Calculated properties

| Crystal | Symmetry | Case | Method | Remark | Result |
|---|---|---|---|---|---|
| CaGeO3 wollastonite | P-1 | interstitial O | r2SCAN with HSE06 band edges | - | transition level above valence band (+2/+1) 1.06 eV; transition level below conduction band (+2/+1) 4.36 eV; transition level above valence band (+1/0) 1.66 eV; transition level below conduction band (+1/0) 3.76 eV; transition level above valence band (0/-2) 2.74 eV; transition level below conduction band (0/-2) 2.68 eV |
| BaGeSiS4 | P21/m | S vacancy, site 4f at 0.29 0.5 0.59 | HSE06 | further charges may be stable | transition level above valence band (+2/0) 1.38 eV; transition level below conduction band (+2/0) 2.02 eV; transition level above valence band (0/-1) 2.87 eV; transition level below conduction band (0/-1) 0.53 eV; transition level above valence band (-1/-2) 3.22 eV; transition level below conduction band (-1/-2) 0.18 eV |